Simulation summary

Ga-Zn-O in the amorphous phase (Ga:Zn at. ratio 2:1), O atom (bonded to 1 Ga and 2 Zn; 3.04 Å from the defect) at an O vacancy (charge 0; the missing O was bonded to 2 Ga and 1 Zn; nearest metals Zn at 1.6 Å, Ga at 1.7 Å, Ga at 2.4 Å, Ga at 3.1 Å and Ga at 3.2 Å); r2SCAN meta-GGA (remark: not checked against measurements; a learned potential made the glass; with the core hole its sign may differ); initial-state chemical shift of the O 1s binding energy from its mean in the defect-free film -0.49 eV; initial-state O 1s core-level binding energy shift relative to the same atom in the defect-free structure -0.15 eV
amorphous InGaZnO_x (In/Ga/Zn molar ratio 2/1/3), O atom (bonded to 1 In, 1 Ga and 1 Zn; 3.20 Å from the defect) at interstitial H (charge -1; as H on metal; nearest metals Ga at 1.6 Å, In at 1.9 Å, Zn at 2.7 Å, Zn at 3.0 Å and Ga at 3.2 Å); r2SCAN meta-GGA (remark: not checked against measurements; a learned potential made the glass; usually not the lowest form at this charge; without the cell's charged background, about 0.2 eV higher per unit of positive charge; with the core hole its sign may differ); initial-state chemical shift of the O 1s binding energy from its mean in the defect-free film -0.46 eV; initial-state O 1s core-level binding energy shift relative to the same atom in the defect-free structure -0.13 eV
In-Zn-O in the amorphous phase (In:Zn at. ratio 1:5), O atom (bonded to 4 Zn; 2.89 Å from the defect) at an O vacancy (charge 0; the missing O was bonded to 4 Zn; nearest metals Zn at 1.6 Å, Zn at 1.7 Å, Zn at 1.8 Å, Zn at 2.0 Å and Zn at 3.4 Å); r2SCAN meta-GGA (remark: not checked against measurements; a learned potential made the glass; with the core hole its sign may differ); initial-state chemical shift of the O 1s binding energy from its mean in the defect-free film 0.24 eV; initial-state O 1s core-level binding energy shift relative to the same atom in the defect-free structure 0.11 eV
Ga-Zn-O in the amorphous phase (Ga:Zn at. ratio 5:1), O atom (bonded to 1 Ga and 2 Zn; 3.33 Å from the defect) at an O vacancy (charge 0; the missing O was bonded to 2 Ga and 1 Zn; nearest metals Ga at 1.2 Å, Ga at 1.6 Å, Zn at 2.5 Å, Ga at 3.1 Å and Ga at 3.3 Å); r2SCAN meta-GGA (remark: not checked against measurements; a learned potential made the glass; with the core hole its sign may differ); initial-state chemical shift of the O 1s binding energy from its mean in the defect-free film -0.59 eV; initial-state O 1s core-level binding energy shift relative to the same atom in the defect-free structure 0.02 eV
In-Zn-O in the amorphous phase (In:Zn at. ratio 1:1), O atom (bonded to 3 In and 1 Zn; 3.87 Å from the defect) at an O vacancy (charge 0; the missing O was bonded to 1 In and 2 Zn; nearest metals Zn at 1.4 Å, Zn at 1.7 Å, In at 1.9 Å, Zn at 3.4 Å and Zn at 3.5 Å); r2SCAN meta-GGA (remark: not checked against measurements; a learned potential made the glass; with the core hole its sign may differ); initial-state chemical shift of the O 1s binding energy from its mean in the defect-free film -0.09 eV; initial-state O 1s core-level binding energy shift relative to the same atom in the defect-free structure -0.01 eV
amorphous InGaZnO_x (In/Ga/Zn molar ratio 3/1/2), O atom (bonded to 3 In and 1 Zn; 3.78 Å from the defect) at an O vacancy (charge 0; the missing O was bonded to 3 In and 1 Ga; nearest metals In at 1.9 Å, In at 2.1 Å, In at 2.3 Å, Ga at 2.9 Å and Zn at 3.3 Å); r2SCAN meta-GGA (remark: not checked against measurements; a learned potential made the glass; with the core hole its sign may differ); initial-state chemical shift of the O 1s binding energy from its mean in the defect-free film -0.44 eV; initial-state O 1s core-level binding energy shift relative to the same atom in the defect-free structure -0.24 eV
amorphous form of Ga2O3, O atom (bonded to 3 Ga; 3.39 Å from the defect) at an O vacancy (charge +2; the missing O was bonded to 4 Ga; nearest metals Ga at 2.1 Å, Ga at 2.1 Å, Ga at 2.3 Å, Ga at 2.4 Å and Ga at 3.1 Å); r2SCAN meta-GGA (remark: not checked against measurements; a learned potential made the glass; without the cell's charged background, about 0.2 eV higher per unit of positive charge; with the core hole its sign may differ); initial-state chemical shift of the O 1s binding energy from its mean in the defect-free film 0.10 eV; initial-state O 1s core-level binding energy shift relative to the same atom in the defect-free structure 0.17 eV
amorphous InGaZnO4 cooled from the melt at 3 K/ps, O atom (bonded to 1 In, 1 Ga and 2 Zn; 2.90 Å from the defect) at an O vacancy holding one H (charge +1; as H on metal; the missing O was bonded to 1 In, 1 Ga and 1 Zn; nearest metals Ga at 1.9 Å, Zn at 1.9 Å, In at 2.2 Å, Ga at 3.5 Å and Ga at 3.5 Å); r2SCAN meta-GGA (remark: not checked against measurements; a learned potential made the glass; without the cell's charged background, about 0.2 eV higher per unit of positive charge; with the core hole its sign may differ); initial-state chemical shift of the O 1s binding energy from its mean in the defect-free film 0.69 eV; initial-state O 1s core-level binding energy shift relative to the same atom in the defect-free structure 0.22 eV
amorphous InGaZnO_x (In/Ga/Zn molar ratio 10/1/1), O atom (bonded to 3 In; 3.67 Å from the defect) at interstitial H (charge -1; as a hydroxyl; nearest metals In at 2.4 Å, In at 2.5 Å, In at 2.7 Å, In at 2.9 Å and Ga at 3.2 Å); r2SCAN meta-GGA (remark: not checked against measurements; a learned potential made the glass; it may ionize in a larger cell; metals trap two of the electrons, and in HSE06 such forms are almost never as stable as charge +1; includes a lasting rearrangement of the glass; without the cell's charged background, about 0.2 eV higher per unit of positive charge; with the core hole its sign may differ); initial-state chemical shift of the O 1s binding energy from its mean in the defect-free film -0.31 eV; initial-state O 1s core-level binding energy shift relative to the same atom in the defect-free structure -0.41 eV
amorphous InGaZnO_x (In/Ga/Zn molar ratio 1/1/2), O atom (bonded to 1 In, 1 Ga and 2 Zn; 3.03 Å from the defect) at interstitial H (charge -1; as H on metal; nearest metals Ga at 1.7 Å, Zn at 1.8 Å, Zn at 2.3 Å, Ga at 2.4 Å and Ga at 3.5 Å); r2SCAN meta-GGA (remark: not checked against measurements; a learned potential made the glass; usually not the lowest form at this charge; without the cell's charged background, about 0.2 eV higher per unit of positive charge; with the core hole its sign may differ); initial-state chemical shift of the O 1s binding energy from its mean in the defect-free film 0.00 eV; initial-state O 1s core-level binding energy shift relative to the same atom in the defect-free structure -0.18 eV
In-Zn-O in the amorphous phase (In:Zn at. ratio 5:1), O atom (bonded to 2 In and 1 Zn; to 2 In and 2 Zn without the defect; 1.97 Å from the defect) at an O vacancy (charge +2; the missing O was bonded to 3 In and 1 Zn; nearest metals Zn at 2.1 Å, In at 2.4 Å, In at 2.5 Å, In at 2.6 Å and In at 3.1 Å); r2SCAN meta-GGA (remark: not checked against measurements; a learned potential made the glass; without the cell's charged background, about 0.2 eV higher per unit of positive charge; with the core hole its sign may differ); initial-state chemical shift of the O 1s binding energy from its mean in the defect-free film -0.17 eV; initial-state O 1s core-level binding energy shift relative to the same atom in the defect-free structure -0.50 eV
amorphous InGaZnO_x (In/Ga/Zn molar ratio 4/1/1), O atom (neighbours Ga at 1.85 Å (which has 4 O), In at 2.06 Å (5 O), In at 2.14 Å (5 O); 2.33 Å from the defect) at an O vacancy (charge +2; the missing O was bonded to 2 In and 1 Ga; nearest metals In at 2.5 Å, Ga at 2.6 Å, In at 2.6 Å, In at 3.2 Å and In at 3.5 Å); r2SCAN meta-GGA (remark: not checked against measurements; a learned potential made the glass; without the cell's charged background, about 0.2 eV higher per unit of positive charge; with the core hole its sign may differ); initial-state chemical shift of the O 1s binding energy from its mean in the defect-free film 0.60 eV; initial-state O 1s core-level binding energy shift relative to the same atom in the defect-free structure 0.69 eV
Ga-Zn-O in the amorphous phase (Ga:Zn at. ratio 1:5), O atom (bonded to 4 Zn; 3.85 Å from the defect) at an O vacancy (charge +2; the missing O was bonded to 1 Ga and 2 Zn; nearest metals Zn at 2.0 Å, Zn at 2.7 Å, Ga at 2.7 Å, Zn at 2.8 Å and Zn at 3.0 Å); r2SCAN meta-GGA (remark: not checked against measurements; a learned potential made the glass; includes a lasting rearrangement of the glass; without the cell's charged background, about 0.2 eV higher per unit of positive charge; with the core hole its sign may differ); initial-state chemical shift of the O 1s binding energy from its mean in the defect-free film 0.18 eV; initial-state O 1s core-level binding energy shift relative to the same atom in the defect-free structure 0.07 eV
amorphous Ga-Zn oxide (Ga:Zn = 1:2), O atom (bonded to 1 Ga and 2 Zn; 3.29 Å from the defect) at an O vacancy holding one H (charge -1; as H on metal; the missing O was bonded to 4 Zn; nearest metals Zn at 1.7 Å, Zn at 2.0 Å, Zn at 2.3 Å, Zn at 2.7 Å and Zn at 3.3 Å); r2SCAN meta-GGA (remark: not checked against measurements; a learned potential made the glass; it may ionize in a larger cell; metals trap two of the electrons, and in HSE06 such forms are almost never as stable as charge +1; includes a lasting rearrangement of the glass; without the cell's charged background, about 0.2 eV higher per unit of positive charge; with the core hole its sign may differ); initial-state chemical shift of the O 1s binding energy from its mean in the defect-free film -0.02 eV; initial-state O 1s core-level binding energy shift relative to the same atom in the defect-free structure -0.23 eV
amorphous InGaZnO_x (In/Ga/Zn molar ratio 1/1/4), O atom (of a hydroxyl; neighbours Zn at 2.03 Å (which has 5 O), Zn at 2.06 Å (4 O), In at 2.33 Å (6 O); H at 0.997 Å; 1.0 Å from the defect) at interstitial H (charge +1; as a hydroxyl; nearest metals Zn at 2.4 Å, In at 2.5 Å, Zn at 2.5 Å, In at 2.6 Å and Zn at 2.7 Å); r2SCAN meta-GGA (remark: not checked against measurements; a learned potential made the glass; includes a lasting rearrangement of the glass; without the cell's charged background, about 0.2 eV higher per unit of positive charge; with the core hole its sign may differ); initial-state chemical shift of the O 1s binding energy from its mean in the defect-free film 0.12 eV; initial-state O 1s core-level binding energy shift relative to the same atom in the defect-free structure 0.78 eV
amorphous In-Ga oxide (In:Ga = 1:5), O atom (bonded to 3 Ga; 3.70 Å from the defect) (the higher in shift of 2 such) at an O vacancy holding one H (charge -1; as H on metal; the missing O was bonded to 4 Ga; nearest metals Ga at 1.4 Å, Ga at 1.8 Å, Ga at 2.3 Å, Ga at 2.5 Å and Ga at 3.3 Å); r2SCAN meta-GGA (remark: not checked against measurements; a learned potential made the glass; it may ionize in a larger cell; metals trap two of the electrons, and in HSE06 such forms are almost never as stable as charge +1; without the cell's charged background, about 0.2 eV higher per unit of positive charge; with the core hole its sign may differ); initial-state chemical shift of the O 1s binding energy from its mean in the defect-free film 0.79 eV; initial-state O 1s core-level binding energy shift relative to the same atom in the defect-free structure -0.08 eV
amorphous In-Ga-Zn oxide (In:Ga:Zn = 3:2:1), O atom (bonded to 1 In and 2 Ga; to 2 In and 2 Ga without the defect; 2.40 Å from the defect) at an O vacancy (charge +2; the missing O was bonded to 3 In and 1 Ga; nearest metals In at 2.3 Å, In at 2.4 Å, Ga at 2.4 Å, In at 2.5 Å and Ga at 3.7 Å); r2SCAN meta-GGA (remark: not checked against measurements; a learned potential made the glass; without the cell's charged background, about 0.2 eV higher per unit of positive charge; with the core hole its sign may differ); initial-state chemical shift of the O 1s binding energy from its mean in the defect-free film 0.83 eV; initial-state O 1s core-level binding energy shift relative to the same atom in the defect-free structure 0.49 eV
amorphous In-Zn oxide (In:Zn = 2:1), O atom (bonded to 2 In and 1 Zn; 2.77 Å from the defect) at interstitial H (charge -1; as a hydroxyl; nearest metals Zn at 2.4 Å, Zn at 2.5 Å, In at 2.7 Å, In at 2.8 Å and In at 3.0 Å); r2SCAN meta-GGA (remark: not checked against measurements; a learned potential made the glass; metals trap two of the electrons, and in HSE06 such forms are almost never as stable as charge +1; includes a lasting rearrangement of the glass; without the cell's charged background, about 0.2 eV higher per unit of positive charge; with the core hole its sign may differ); initial-state chemical shift of the O 1s binding energy from its mean in the defect-free film -0.18 eV; initial-state O 1s core-level binding energy shift relative to the same atom in the defect-free structure -0.07 eV
amorphous InGaZnO_x (In/Ga/Zn molar ratio 1/3/6), O atom (neighbours Zn at 1.87 Å (which has 4 O), Zn at 1.90 Å (4 O), Zn at 1.93 Å (4 O); 2.41 Å from the defect) at an O vacancy holding one H (charge +1; as H on metal; the missing O was bonded to 1 Ga and 3 Zn; nearest metals Zn at 1.7 Å, Zn at 2.1 Å, Ga at 2.7 Å, Zn at 2.7 Å and Ga at 3.5 Å); r2SCAN meta-GGA (remark: not checked against measurements; a learned potential made the glass; without the cell's charged background, about 0.2 eV higher per unit of positive charge; with the core hole its sign may differ); initial-state chemical shift of the O 1s binding energy from its mean in the defect-free film -0.08 eV; initial-state O 1s core-level binding energy shift relative to the same atom in the defect-free structure 0.52 eV
amorphous In-Ga oxide (In:Ga = 3:1), O atom (bonded to 2 In and 1 Ga; 3.62 Å from the defect) at an O vacancy holding two H (charge +2; as one H on metal and a hydroxyl; the missing O was bonded to 3 In and 1 Ga; nearest metals Ga at 2.0 Å, In at 2.1 Å, In at 2.2 Å, In at 2.4 Å and In at 3.6 Å); r2SCAN meta-GGA (remark: not checked against measurements; a learned potential made the glass; without the cell's charged background, about 0.2 eV higher per unit of positive charge; with the core hole its sign may differ); initial-state chemical shift of the O 1s binding energy from its mean in the defect-free film -0.10 eV; initial-state O 1s core-level binding energy shift relative to the same atom in the defect-free structure 0.01 eV
In-Ga-O in the amorphous phase (In:Ga at. ratio 2:1), O atom (bonded to 3 In and 1 Ga; 2.91 Å from the defect) at interstitial H (charge -1; as a hydroxyl; nearest metals Ga at 2.4 Å, In at 2.6 Å, Ga at 2.8 Å, In at 3.0 Å and In at 3.1 Å); r2SCAN meta-GGA (remark: not checked against measurements; a learned potential made the glass; metals trap two of the electrons, and in HSE06 such forms are almost never as stable as charge +1; without the cell's charged background, about 0.2 eV higher per unit of positive charge; with the core hole its sign may differ); initial-state chemical shift of the O 1s binding energy from its mean in the defect-free film -0.10 eV; initial-state O 1s core-level binding energy shift relative to the same atom in the defect-free structure -0.42 eV
amorphous InGaZnO_x (In/Ga/Zn molar ratio 1/2/1), O atom (neighbours Zn at 1.93 Å (which has 4 O), Ga at 1.96 Å (4 O), In at 2.14 Å (5 O), In at 2.58 Å (6 O); 2.04 Å from the defect) at an O vacancy with one H 3.9 Å away (charge -1; as H on metal; the missing O was bonded to 1 In, 2 Ga and 1 Zn; the metals nearest to the vacant site are Ga at 1.8 Å, In at 2.0 Å, In at 2.2 Å, Zn at 2.5 Å and In at 3.2 Å); r2SCAN meta-GGA (remark: not checked against measurements; a learned potential made the glass; the structure isn't a minimum in HSE06; metals trap two of the electrons, and in HSE06 such forms are almost never as stable as charge +1; without the cell's charged background, about 0.2 eV higher per unit of positive charge; with the core hole its sign may differ); initial-state chemical shift of the O 1s binding energy from its mean in the defect-free film -0.57 eV; initial-state O 1s core-level binding energy shift relative to the same atom in the defect-free structure -0.63 eV
amorphous InGaZnO_x (In/Ga/Zn molar ratio 1/4/1), O atom (bonded to 1 Ga and 2 Zn; 1.63 Å from the defect) at an O vacancy with one H 2.5 Å away (charge +1; as H on metal; the missing O was bonded to 3 Ga; the metals nearest to the vacant site are Ga at 1.8 Å, Ga at 2.2 Å, Ga at 2.3 Å, Zn at 2.8 Å and Ga at 3.1 Å); r2SCAN meta-GGA (remark: not checked against measurements; a learned potential made the glass; without the cell's charged background, about 0.2 eV higher per unit of positive charge; with the core hole its sign may differ); initial-state chemical shift of the O 1s binding energy from its mean in the defect-free film -0.01 eV; initial-state O 1s core-level binding energy shift relative to the same atom in the defect-free structure 0.37 eV
In-Zn-O in the amorphous phase (In:Zn at. ratio 1:2), O atom (bonded to 2 In and 2 Zn; 2.98 Å from the defect) at an O vacancy (charge 0; the missing O was bonded to 2 In and 2 Zn; nearest metals In at 1.5 Å, Zn at 1.9 Å, Zn at 2.4 Å, In at 2.5 Å and Zn at 2.9 Å); r2SCAN meta-GGA (remark: not checked against measurements; a learned potential made the glass; includes a lasting rearrangement of the glass; with the core hole its sign may differ); initial-state chemical shift of the O 1s binding energy from its mean in the defect-free film -0.04 eV; initial-state O 1s core-level binding energy shift relative to the same atom in the defect-free structure 0.10 eV